Calculated properties

splitting of surface-bound N2O into surface-bound N2 and one oxygen adatom on ruthenium (0001) precovered with methylcyclopentadienyl at an areal density of 1.9 nm⁻², in-plane cell area 1.59 nm² / optB88-vdW//rev-vdW-DF2 (remark: the same calculation in rev-vdW-DF2 missed its lab check on clean surfaces' barriers) / activation barrier from the adsorbed reactant 0.12 eV / reverse activation barrier from the separately adsorbed products 2.96 eV / energy of the transition state relative to the gas-phase reactant -1.28 eV
gaseous IF2, name: iodine difluoride / G0W0@ωB97X-D3(BJ)//ωB97X-D3(BJ) (remark: not checked against measurements) / binding energy of occupied level 7 (counted from the highest, with levels of like energy grouped) 14.9 eV / binding energy of occupied level 8 (counted from the highest, with levels of like energy grouped) 14.9 eV / binding energy of occupied level 9 (counted from the highest, with levels of like energy grouped) 15.5 eV / binding energy of occupied level 10 (counted from the highest, with levels of like energy grouped) 15.9 eV / binding energy of occupied level 11 (counted from the highest, with levels of like energy grouped) 17.3 eV / binding energy of occupied level 12 (counted from the highest, with levels of like energy grouped) 23.1 eV
extra O atom at an interstitial site near the amorphous Al2O3/amorphous SiO2 interface, 5.5 Å from interface 1 in a-SiO2, bonded to 2 Si for q = +1 and to 2 Si for q = -2 / DFT-HSE06 (remark: one site in one model; includes a wider rearrangement of the stack; the defect moves or rebonds away from this site; not converged with the cell's size; its depth differs with its charge; this method missed its lab check) / effective correlation energy U (charge 0) 1.79 eV / effective correlation energy U (charge -1) -1.56 eV
adsorbate-free Ta(110) surface, ordered monolayer of the thiol C6H5F9S (R-SH → RS* + ½ H2, R = 1H,1H,2H,2H-perfluorohexyl), 3.72 × 10¹⁴ molecules/cm², 2 per cell / optB88-vdW on rev-vdW-DF2 geometries (remark: not checked against measurements) / reaction energy per molecule (from the uncoated surface and the gas, negative if favourable) -3.38 eV
decomposition HCOOH* → HCO* + OH* at 2.3 (EtCp) nm⁻² precoverage on Mo(110), in-plane cell area 1.75 nm² / RPBE//rev-vdW-DF2 (remark: not checked against measurements) / reaction energy (each species adsorbed separately) -0.77 eV
the reaction MoBr3* → MoBr2* + Br* on Si-terminated Mo5Si3(110) / optB88-vdW//rev-vdW-DF2 (remark: the same calculation in rev-vdW-DF2 missed its lab check) / activation barrier from the adsorbed reactant 0.49 eV
the reaction Hf(N(CH3)2)4* + H* → Hf(N(CH3)2)3* + HN(CH3)2* on Si-terminated HfSi(210) (axes b < c < a) / harmonic transition-state theory on r2SCAN+rVV10//rev-vdW-DF2 (remark: the same calculation in rev-vdW-DF2 missed its lab check on barriers; the saddle is only one stage's, and another may be higher; DFT didn't follow the whole path) / log10 of the forward rate constant in s⁻¹ (200 °C, per site at unit coverages) 1.5 / log10 of the forward rate constant in s⁻¹ (300 °C, per site at unit coverages) 3.6 / log10 of the forward rate constant in s⁻¹ (400 °C, per site at unit coverages) 5.0 / log10 of the backward rate constant in s⁻¹ (300 °C, per site at unit coverages) -5.1
HZO (Pc, no. 7), Ga(Hf)-F(O), polar orthorhombic phase, Hf and Zr in alternate (001) planes, charge +1, spin 1/2, on the O site with 2 Hf and 1 Zr at a mean 2.11 Å, about C1 symmetry, nucleus: F with 1 Hf at 2.08 Å and 1 Zr at 2.21 Å, part of the defect, 2.66 Å from the atom with the most spin / PBEsol on HSE06 geometries (remark: a lower, rearranged state exists) / net spin on the atom (in its Voronoi cell) 0.004 electrons